Calculated properties

Compound; Symmetry; Theory; Result
TaNi2Ir; Amm2; r2SCAN; "d_NN(Ni–Ir) 2.57 Å; minimum Ni–Ni interatomic distance 2.58 Å; d_NN(Ta–Ni) 2.59 Å; d_NN(Ta–Ir) 2.62 Å"
Cs₃MgSn₂Cl₉; P-3m1; r²SCAN+rVV10; "d_NN(Mg–Cl) 2.50 Å; d_NN(Sn–Cl) 2.75 Å; d_NN(Cs–Cl) 3.76 Å"
FeZn5; Cm; r2SCAN; "d_NN(Fe–Zn) 2.55 Å; minimum Zn–Zn interatomic distance 2.59 Å"
geminite (CuHAsO₄·H₂O); -; r²SCAN+U+rVV10; "d_NN(H–O) 0.97 Å; d_NN(As–O) 1.66 Å; d_NN(Cu–O) 1.93 Å"
Cs₃Ag₂CoCl₉; P-3m1; r²SCAN+U+rVV10; "d_NN(Co–Cl) 2.44 Å; d_NN(Ag–Cl) 2.54 Å; d_NN(Cs–Cl) 3.56 Å"
Ti₄GaAlO₂; P-6m2; r2SCAN; "d_NN(Ti–O) 2.13 Å; d_NN(Ti–Ga) 2.73 Å; d_NN(Ti–Al) 2.77 Å"
Sc₂AgAu₂Zn₃; P-4m2; r2SCAN; "d_NN(Au–Zn) 2.78 Å; minimum Zn–Zn interatomic distance 2.78 Å; d_NN(Sc–Au) 2.79 Å; d_NN(Sc–Ag) 2.82 Å"
CsUSe₂F; P2₁/m; r²SCAN+rVV10; "d_NN(U–F) 2.10 Å; d_NN(U–Se) 2.81 Å; d_NN(Cs–F) 2.92 Å"